At the DFT (PBE) level, the neutral Ru vacancy (site 1 of 3) in Ru5Pt [P-6m2] ((0001) biaxial strain ε = +1.5%, 24-atom cell, Ru-rich limit) shows an E_form of 2.25 eV.
According to DFT (PBEsol), a neutral Zr interstitial in ordered Hf0.25Zr0.75O2 [I-42m] (pure-element reservoirs, 24-atom supercell) (remark: doubtful: it includes the strain energy of another functional's geometry) has an E_form of 1.86 eV.
At the DFT (LDA) level, a neutral S interstitial in PbS2 [I4/mcm] (24-atom supercell, S-rich conditions) (remark: doubtful: it includes the strain energy of another functional's geometry) shows an E_form of 1.00 eV.
At the DFT (r2SCAN) level, the neutral Al vacancy (6-fold site) in Sc2InAl2N5 [Cm] (pure-element reservoirs, 30-atom supercell) (remark: doubtful: it includes the strain energy of another functional's geometry) shows an E_form of 7.74 eV.
According to MACE-MPA-0+D3(BJ) (machine-learned potential), a neutral Bi-on-Se antisite (site 3 of 3) in nevskite (BiSe) (36-atom supercell, Bi-rich conditions) has an E_form of 0.14 eV.
At the r²SCAN+rVV10 level, a neutral Ge interstitial in diamond-cubic Ge [Fd-3m] (32-atom cell, from the pure elements) (remark: doubtful) shows an E_form of 4.48 eV.
At the DFT (PBEsol) level, a neutral Mo vacancy in MoSi4C5 [P3m1] (40-atom cell, from the pure elements) shows an E_form of 2.90 eV.
At the PET-OMat-S (machine-learned potential) level, the neutral Se vacancy (site 2 of 7) in Hf3Zr2S3Se7 [P3m1] (pure-element reservoirs, 45-atom supercell) (remark: doubtful: it includes the strain energy of another functional's geometry) shows an E_form of 2.65 eV.